## rhombohedral SbSiTe3 (R-3)
r²SCAN+rVV10 results
cell volume per atom: 32 Å3/atom

## Ag$_2$Te (Pnma)
HSE results
calculated smallest direct gap: 0.41 eV

## rhombohedral Na3HoCl6 (R3)
r²SCAN results
hydrostatic piezoelectric coefficient d$_h$: 0.6 pC/N
minimum principal strain per unit electric field along the polar axis: -1.4 pC/N
highest piezoelectric charge constant in shear: 4.2 pC/N
maximum thickness-shear electromechanical coupling coefficient k²: 0.4 %

## MgO$_6$Sb$_2$ (P4$_2$/mnm)
a learned potential, harmonic, on a structure that the potential relaxed and DFT didn't results
frequency of the softest zone-centre optic mode with a machine-learning interatomic potential (negative when imaginary): 116 cm-1
ω$_{max}$(Γ) (MLIP, no LO-TO splitting): 839 cm-1
minimum phonon frequency over cell-doubling q-points with a machine-learned interatomic potential (negative values denote imaginary frequencies): 73 cm-1
most negative phonon frequency (MLIP, 0 if no imaginary modes): 0 cm-1
highest phonon wavenumber calculated with a machine-learning force field: 870 cm-1
average vibrational frequency calculated with a machine-learned force field: 432 cm-1

## alpha-AgO$_3$V (C2/c), element: O
r²SCAN, with a core hole results
average O 1s binding energy (core-hole method): 529.09 eV
largest O 1s core-level shift between any two sites: 0.32 eV

## Bi$_2$O$_6$Pb (P$\bar{3}$1m)
r²SCAN+rVV10 results
E$_f$: -1.0 eV/atom

## OSSrZn (P6$_3$mc)
r²SCAN, of the electrons alone, at long wavelengths results
refr. index: 2.095
birefringence Δn: 0.176

## Ac$_3$CuGeO$_7$ (P6$_3$)
r²SCAN, of the electrons alone, at long wavelengths results
refr. index: 2.063
birefringence Δn: 0.049

## BiPdTe (P$\bar{3}$m1)
r²SCAN+rVV10 results
cell volume per atom: 26 Å3/atom

## Sr2CuCoO5 (I4mm)
r²SCAN results
E$_f$: -1.8 eV/atom

## Tl2VO2F3 (Cm)
r²SCAN results
ρ: 6.07 g cm⁻³
E$_{coh}$: 4.46 eV/atom

## Li2Ca(SO4)2 (C2/c)
HSE results
calculated smallest direct gap: 8.05 eV